Task: estimate the r²SCAN+rVV10 result for the reaction O-H* + SiH(NMe2)3 → O-SiH(NMe2)2* + HNMe2 (SiH(NMe2)3 = tris(dimethylamino)silane) at a full inhibitor layer of (dimethylamino)trimethylsilane (bound by SiMe3(NMe2) + H* → SiC3H9* + C2H7N; 0.7 per nm²) on methylated a-SiO₂ representing SiOCH, with surface densities of 2.8 nm⁻² for Si-CH₃ and 1.4 nm⁻² for OH (1.45 nm² surface unit cell) (remark: not checked against measurements; one patch of a glass that a learned potential made; the slab may have a lower form).
Answer: apparent activation energy relative to the separated reactants 1.26 eV, reaction barrier from the adsorbed state 2.00 eV, ΔETS, inhibited minus uninhibited surface, each at its best site 1.62 eV, energy change of reaction from isolated reactants to adsorbed products -0.59 eV and overall reaction energy, separated reactants to separated products -0.36 eV

Q: What does RPBE//r²SCAN+rVV10 give for the reaction O-H* + HfCp2Cl2 → O-Hf(C5H5)2Cl* + HCl (HfCp2Cl2 = dichlorobis(cyclopentadienyl)hafnium) on model ruthenium native oxide, disordered RuO₂ on Ru(0001), OH density 3.8 per nm² (1.57 nm² surface unit cell) (remark: r2SCAN+rVV10 missed its lab check on barriers; a lower path may exist; its electronic state is in doubt; one patch of a glass that a learned potential made)?
A: The apparent activation energy relative to the separated reactants is 1.47 eV.

Q: What does rev-vdW-DF2//r²SCAN+rVV10 give for the reaction HfCl4 → HfCl3* + Cl* at a full inhibitor layer of aniline (bound by aniline → C6H6N* + ½ H2; 4.0 per nm²), less one molecule per cell, on Ru(0001)-(2×2)-O (0.25 ML, hcp sites) (1.76 nm² surface unit cell) (remark: not checked against measurements; from a constrained structure, not a true saddle)?
A: The apparent activation energy relative to the separated reactants is -1.68 eV, the reaction barrier from the adsorbed state is 0.09 eV and the ΔETS, inhibited minus uninhibited surface, each at its best site is 0.22 eV.

Q: What does r²SCAN+rVV10 give for the reaction Ta(NtBu)(NMe2)3 → C10H26N4Ta* + H* (by C-H scission; Ta(NtBu)(NMe2)3 = (tert-butylimido)tris(dimethylamido)tantalum) at a full inhibitor layer of aniline (bound by aniline → C6H6N* + ½ H2; 5.4 per nm²) on clean copper (111) surface (1.48 nm² surface unit cell) (remark: not checked against measurements; a surface atom is drawn up, over an unknown barrier; from a constrained structure, not a true saddle)?
A: The apparent activation energy relative to the separated reactants is 2.68 eV, the reaction barrier from the adsorbed state is 3.38 eV and the ΔETS, inhibited minus uninhibited surface, each at its best site is 3.69 eV.

Task: estimate the ωB97M-V//r²SCAN+rVV10 result for the reaction MoO2Cl2 → MoO2Cl* + Cl* at a full inhibitor layer of (dimethylamino)trimethylsilane (bound by SiMe3(NMe2) + F* → C2H6N* + SiC3H9F; 2.5 per nm²) on amorphous HfO₂ slab terminated by 6.7 F per nm² (1.19 nm² surface unit cell) (remark: not checked against measurements; from a constrained structure, not a true saddle; one patch of a glass that a learned potential made; the slab has a lower form).
Answer: apparent activation energy relative to the separated reactants -0.93 eV, reaction barrier from the adsorbed state 0.35 eV and ΔETS, inhibited minus uninhibited surface, each at its best site 0.02 eV

Q: What does optB88-vdW//r²SCAN+rVV10 give for the reaction MoCl5 → MoCl4* + Cl* at a full inhibitor layer of phenol (bound by phenol → C6H5O* + ½ H2; 5.6 per nm²), less one molecule per cell, on clean TiN (100) facet (1.78 nm² surface unit cell) (remark: not checked against measurements; the top may be a constrained point on the way into the layer)?
A: The apparent activation energy relative to the separated reactants is 0.22 eV and the ΔETS, inhibited minus uninhibited surface, each at its best site is 5.29 eV.

Task: estimate the rev-vdW-DF2//r²SCAN+rVV10 result for the reaction Ru(EtCp)2 → C14H17Ru* + H* (by C-H scission, on the surface's metal atoms; Ru(EtCp)2 = bis(ethylcyclopentadienyl)ruthenium) at a full inhibitor layer of aniline (bound by aniline → C6H6N* + ½ H2; 3.5 per nm²), less one molecule per cell, on W(110)-(2×1)-O (0.5 ML, threefold hollow sites) (1.70 nm² surface unit cell) (remark: not checked against measurements).
Answer: apparent activation energy relative to the separated reactants 0.34 eV, reaction barrier from the adsorbed state 1.32 eV, ΔETS, inhibited minus uninhibited surface, each at its best site 0.59 eV and energy change of reaction from isolated reactants to adsorbed products -0.67 eV

Task: estimate the rev-vdW-DF2//r²SCAN+rVV10 result for the reaction N-H* + HfCl4 → N-HfCl3* + HCl at a full inhibitor layer of octylphosphonic acid (bound by OctPO3H2 + NH2* → PC8H18O3* + NH3; 4.3 per nm²), less one molecule per cell, on a-Si₃N₄ with 4.3 NH₂/nm² and 4.3 NH/nm² (1.16 nm² surface unit cell) (remark: not checked against measurements; its edge-sharing tetrahedra may be unusually reactive; one patch of a glass that a learned potential made; the reference layer relaxed to a lower form; the slab has a lower form).
Answer: apparent activation energy relative to the separated reactants 1.42 eV, reaction barrier from the adsorbed state 1.73 eV, ΔETS, inhibited minus uninhibited surface, each at its best site 2.49 eV, energy change of reaction from isolated reactants to adsorbed products 1.41 eV and overall reaction energy, separated reactants to separated products 1.28 eV

Q: What does HSE06-D3(BJ)//r²SCAN+rVV10 give for the reaction MoO2Cl2 → MoO2Cl* + Cl* at a full inhibitor layer of acetylacetone (enol) (bound by Hacac + OH* → C5H7O2* + H2O; 2.8 per nm²) on native oxide of Co metal (wurtzite CoO(0001) model, 5.7 bridging OH groups per nm²) (1.40 nm² surface unit cell) (remark: not checked against measurements; a lower path may exist; from a constrained structure, not a true saddle; its electronic state is in doubt; the top may be a constrained point on the way into the layer)?
A: The apparent activation energy relative to the separated reactants is -0.11 eV and the ΔETS, inhibited minus uninhibited surface, each at its best site is 2.46 eV.

Q: What does r²SCAN+rVV10 give for the reaction Hf(OtBu)4 → Hf(OtBu)3* + OtBu* (Hf(OtBu)4 = tetrakis(tert-butoxo)hafnium) on amorphous Al₂O₃ slab terminated by 7.2 F per nm² (2.22 nm² surface unit cell) (remark: this method missed its lab check on barriers; a higher saddle may lie on the way; an unconfirmed saddle; one patch of a glass that a learned potential made; the slab has a lower form)?
A: The apparent activation energy relative to the separated reactants is -2.56 eV.

Task: estimate the r²SCAN+rVV10 result for the reaction Mo(CO)6 → Mo(CO)5* + CO* at a full inhibitor layer of butanethiol (bound by BuSH → C4H9S* + ½ H2; 5.9 per nm²) on clean molybdenum (110) surface (1.54 nm² surface unit cell) (remark: not checked against measurements; a higher saddle may lie on the way; the inhibitors move aside, over an unknown barrier; the top is only an upper limit; the top may be a constrained point on the way into the layer).
Answer: apparent activation energy relative to the separated reactants 1.32 eV and ΔETS, inhibited minus uninhibited surface, each at its best site 6.63 eV